{"formula": "Ga3AlAs4", "sg": "P-4m2", "case": "neutral Ga vacancy (site 2 of 2), under +1% of biaxial strain in the (001) plane, 32-atom cell, from the pure elements", "xc": "DFT (PBE)", "remark": "doubtful: it includes the strain energy of another functional's geometry", "defect formation energy [eV]": 3.0}
{"formula": "In4TeSe2S", "sg": "Cm", "case": "sheet, 2 layers", "xc": "PBE+D3(BJ)", "cleavage energy E_cl [J/m2]": 0.3}
{"formula": "NbWMo intermetallic", "sg": "Fmm2, #42", "case": "(010) surface plane, 4.5 Å slab", "xc": "DFT (PBEsol)", "electron work function [eV]": 4.6}
{"formula": "CoAgCu2 intermetallic", "sg": "P3m1, #156", "xc": "r2SCAN meta-GGA", "mean atomic volume [Å^3/atom]": 13}
{"formula": "ordered TiSe0.5STe0.5", "sg": "P3m1, #156", "xc": "r2SCAN+rVV10", "remark": "doubtful: it includes the strain energy of another functional's geometry", "mixing energy relative to Ti2Se3Te and Ti2S3Te in the P3m1 structure [meV/atom]": -13.94}
{"formula": "ordered AlAs0.75P0.25", "sg": "P-43m, #215", "xc": "DFT (PBE)", "calculated widest band gap in the vicinity of the Fermi level [eV]": 1.389, "calculated gap between the highest occupied and lowest unoccupied levels [eV]": 1.389}
{"formula": "Ga6AlP2As5", "sg": "R3m, #160", "xc": "PET-OMAD-S (machine-learned potential)", "G_H [GPa]": 38.25, "Young's modulus E in the Hill approximation [GPa]": 96.60, "second-order elastic constant C11 [GPa]": 127.2, "second-order elastic constant C12 [GPa]": 42.09, "second-order elastic constant C13 [GPa]": 33.98, "second-order elastic constant C33 [GPa]": 135.9}
{"formula": "lanthanum silver copper antimonide (La2AgCuSb4)", "sg": "P-4m2, #115", "xc": "DFT (PBE)", "D(E) averaged from about 0.4 eV below to about 0.4 eV above E_F [states/eV per atom]": 0.287}
{"formula": "YAuO2", "sg": "P63/mmc", "case": "neutral Au vacancy, under -1.5% of biaxial strain in the (0001) plane, 32-atom cell, from the pure elements", "xc": "RPBE", "remark": "doubtful: it includes the strain energy of another functional's geometry", "defect formation energy [eV]": 0.9}
{"formula": "W3S4Se2", "sg": "Cm", "case": "sheet, 2 layers", "xc": "PBE+D3(BJ)", "nearest-neighbor distance averaged over all atoms [angstrom]": 2.435, "vertical distance between the top and bottom atoms [angstrom]": 9.493, "average spacing between neighboring layers [angstrom]": 6.179}
{"formula": "SrAl4", "sg": "I4/mmm", "case": "(100) surface, 8.8 Å film", "xc": "r2SCAN meta-GGA", "specific surface energy [J/m2]": 0.9}
{"formula": "Cd2AsI", "sg": "R3m", "case": "(11-20) surface, 6.7 Å film", "xc": "DFT (PBE)", "electron affinity (EA) [eV]": 3.7}
{"formula": "ordered Si0.5Ge0.5(100) slab", "sg": "Pmna, #53", "case": "7.9 Å film with H-terminated surfaces", "xc": "HSE06@PBE", "electron affinity (EA) [eV]": 3.2}
{"formula": "iron platinum (FePt)", "sg": "R-3m, #166", "case": "(11-20) surface plane, 5.4 Å slab", "xc": "DFT (PBEsol)", "nearest-neighbor distance averaged over all atoms [angstrom]": 2.532, "distance between the top and bottom atomic planes of the slab [angstrom]": 3.902, "shortest interatomic contact [angstrom]": 2.496}
{"formula": "tetragonal tin monophosphide(100) slab", "case": "7.6 Å slab", "xc": "RPBE", "remark": "doubtful: the gap is so narrow that the bands may be crossed or inverted", "calculated direct gap E_g,dir [eV]": 0.141}
{"formula": "ordered Mo0.5W0.5N", "sg": "P3m1, #156", "xc": "DFT (PBE)", "D(E) averaged from about 0.4 eV below to about 0.4 eV above E_F [states/eV per atom]": 0.392}